Calculated properties

1. InGaZnO4 (amorphous, low density, 4.75 g/cm³), O atom (bonded to 3 In and 1 Zn; 3.35 Å from the defect) at an O vacancy (charge +2; the missing O was bonded to 3 In; nearest metals In at 2.2 Å, In at 2.3 Å, In at 2.6 Å, Ga at 3.3 Å and Zn at 3.7 Å): HSE06 on r2SCAN geometries (remark: such values missed their lab check; a learned potential made the glass; includes a lasting rearrangement of the glass) oxygen-17 quadrupolar coupling C_Q 2.24 MHz